Computed values

r2SCAN meta-GGA run on I1 La3 O4 [P4/mmm] finished: density = 5.99 g/cm³, cohesive energy = 6.51 eV/atom
r2SCAN meta-GGA run on YPtIn2 [Cmcm] finished: energy of formation = -0.89 eV/atom
r2SCAN meta-GGA run on Fe2 Ni7 [P-31m] finished: largest atomic moment = 2.99 μB, magnetisation = 1.28 T, size of the spin polarisation at Fermi level = 65 %, lead of parallel spins over the best other order = 34 meV per magnetic atom
r2SCAN meta-GGA run on B3 Be3 F4 Na1 O9 Sr3(11-20) surface [R3m] finished: surface energy = 1.45 J/m2
r2SCAN+rVV10 run on Sc2 Se1 Te2 [R-3m] finished: volume = 27.5 Å³/atom
r2SCAN meta-GGA run on antiperovskite Co3ZnC finished: volume = 10.3 Å³/atom
r2SCAN+rVV10 run on Cd1 Ga3 Hg3 In3 P14 Sn4 [C2] finished: volume = 24.0 Å³/atom
r2SCAN meta-GGA run on AgNi2O4 [P2/m], (11-2) surface finished: work function = 6.15 eV
HSE06 hybrid DFT run on Rb2SrO2 [Pbcn] finished: net moment = 0.00 μB/atom
r2SCAN meta-GGA run on TaIr7 [P4/mmm] finished: net moment = 0.00 μB/atom
HSEsol run on Ag1 Br1 Cd11 Te15 Zn4 [Cm], NSP calculation finished: computed band gap = 1.41 eV
r2SCAN+rVV10 run on Na5In2Ga3O10 [C2/m] finished: energy of formation = -2.01 eV/atom
r2SCAN meta-GGA run on ScRhZrRuTe2 [R3m] finished: density = 7.96 g/cm³, energy above competing phases = 8 meV/atom, cohesive energy = 5.34 eV/atom
HSE06 hybrid DFT run on Hf3 N6 Y2 [C2/m] finished: computed least direct gap = 1.90 eV, computed band gap with spin-orbit coupling = 1.39 eV
r2SCAN meta-GGA run on C3 V1 W2 [P6_3/mmc] finished: bulk modulus = 362 GPa
r2SCAN+U run on Mo1 O4 Ta1(010) surface [Cmmm] finished: ionization energy = 5.59 eV
r2SCAN meta-GGA run on Co4 Ga1 Ge5 [P-3m1] finished: energy of formation = -0.01 eV/atom
DFT (PBEsol) run on Sc5Hf2Ta3Os10 [I4/mmm] finished: shear modulus = 122 GPa, Young's modulus = 312 GPa
r2SCAN+rVV10 run on Hf4 Te9 [P-3m1] (remark: the magnetic order is undecided) finished: largest atomic moment = 0.08 μB, magnetisation = 0.01 T, size of the spin polarisation at Fermi level = 19 %, lead of parallel spins over the best other order = 0.7 meV per magnetic atom
r2SCAN+rVV10 run on CsKAgSeCl [Cmc21] finished: energy of formation = -1.38 eV/atom
r2SCAN+rVV10 run on F4 O2 Si1 Sn1 [P-1] finished: volume = 10.8 Å³/atom
r2SCAN meta-GGA run on UZrC2 [Fd-3m] finished: largest atomic moment = 0.77 μB, magnetisation = 0.04 T, size of the spin polarisation at Fermi level = 16 %, lead of parallel spins over the best other order = -7 meV per magnetic atom
r2SCAN meta-GGA run on Hf3 O16 Si4 Zr1 [P-4m2] finished: bulk modulus = 235 GPa
r2SCAN meta-GGA run on Fe8 Hf1 Si4 [Immm] finished: energy of formation = -0.26 eV/atom
r2SCAN meta-GGA run on B2 Pt1 Rh1 [C2/m] finished: density = 12.50 g/cm³, energy above competing phases = 166 meV/atom, cohesive energy = 6.01 eV/atom, states at Fermi level = 0.46 per eV per atom
r2SCAN meta-GGA run on Co5 Mn1 N2 [Cmmm] finished: energy of formation = -0.01 eV/atom
r2SCAN meta-GGA run on Au7 Zn1 [I4/mmm] finished: bulk modulus = 150 GPa
r2SCAN+rVV10 run on As4 K12 O17 [P1] finished: shear modulus = 14 GPa, Young's modulus = 38 GPa
r2SCAN+rVV10 run on Ca3 Ge1 Te4 [R3m] finished: volume = 31.5 Å³/atom
r2SCAN meta-GGA run on Ba2 Ce1 O6 Th1(112) surface [P2_1/c] (remark: perhaps lowered by a distortion) finished: surface energy = 0.91 J/m2
r2SCAN+U run on Al6 Mg6 O20 Sr1 Ti2 [R-3], neutral oxygen monovacancy, O-rich finished: defect formation energy = 6.66 eV
r2SCAN+U run on Li4HfTiO6 [C2] finished: density = 5.10 g/cm³, energy above competing phases = 21 meV/atom